Compound; Symmetry; Theory; Result
C3H6N8Na2O4; P-1; r2SCAN+rVV10; "mean Bader charge (Na) 0.89 e; mean Bader charge (C) 1.01 e; mean Bader charge (O) -1.26 e; mean Bader charge (N) -0.44 e; mean Bader charge (H) 0.62 e"
CaFe2Cl8; C2/c, monoclinic; r2SCAN+U+rVV10; volume 27.3 Å³/atom
Rb2NpI4Cl2; C2/m; r2SCAN+U; largest spin moment within a sphere 2.94 μB
SrAl2(P2O7)2; P-1, triclinic; DFT (r2SCAN); r2SCAN gap without the coupling 6.12 eV
Ca2Ag3; R-3m; DFT (r2SCAN); "electrons per atom (filled shells, Ag 4d) 9.9; band centre from the Fermi level (filled shells, Ag 4d) -5.05 eV"
BaMgAuZn2; Imm2, orthorhombic; DFT (r2SCAN); "width of hyperbolic range 0.00 eV; mean interband ε2 from 800 to 2500 nm 40"
HfTaFe; I4mm, tetragonal; DFT (r2SCAN); "field gradient Vzz (Hf) -1.62 ×10²¹ V/m²; field gradient's asymmetry (Hf) 0.00; quadrupole coupling size (Hf) 132 MHz; highest NQR line (Hf) 28.3 MHz; field gradient Vzz (Ta) 11.5 ×10²¹ V/m²; field gradient's asymmetry (Ta) 0.00"
PrTl; Pm-3m, cubic; DFT (r2SCAN); "interband ε2 (3 eV) 10; interband ε2 (5 eV) 9.8"